{"compound": "gaseous [(NbF5)2]⁻", "system": "doublet, anion of: niobium pentafluoride dimer", "method": "ωB97X-D3(BJ)", "zero-point vibrational energy (ZPVE) [eV]": 0.613}
{"compound": "gaseous Se(NH2)(NEtMe)⁺", "system": "doublet, cation of: amido(ethylmethylamido)selenium", "method": "ωB97X-D3(BJ)", "remark": "the ion is at best metastable", "zero-point vibrational energy (ZPVE) [eV]": 3.755}
{"compound": "gaseous NbCl5(AsH3)⁺", "system": "doublet, in loosely held pieces, cation of: (arsine)pentachloroniobium", "method": "ωB97X-D3(BJ)", "remark": "DFT may falsely share the charge between the ion's pieces", "zero-point vibrational energy (ZPVE) [eV]": 0.856}
{"compound": "gaseous ZnMe(SiMe3)", "system": "name: methyl(trimethylsilyl)zinc", "method": "ωB97X-D3(BJ)", "zero-point vibrational energy (ZPVE) [eV]": 4.005}
{"compound": "gaseous SiMe(CF3)⁻", "system": "doublet, anion of: methyl(trifluoromethyl)silicon", "method": "ωB97X-D3(BJ)", "zero-point vibrational energy (ZPVE) [eV]": 1.339}
{"compound": "gaseous HiPr-amd", "system": "name: N,N'-diisopropylacetamidine", "method": "ωB97X-D3(BJ)", "zero-point vibrational energy (ZPVE) [eV]": 6.983}
{"compound": "gaseous Sr(allyl)", "system": "name: (allyl)strontium", "method": "ωB97X-D3(BJ)", "zero-point vibrational energy (ZPVE) [eV]": 1.856}
{"compound": "gaseous ZnMe(OH)⁺", "system": "doublet, cation of: hydroxo(methyl)zinc", "method": "ωB97X-D3(BJ)", "zero-point vibrational energy (ZPVE) [eV]": 1.236, "minimum harmonic frequency ω_min [cm^-1]": 66, "maximum harmonic wavenumber ν̃_max [cm^-1]": 3846}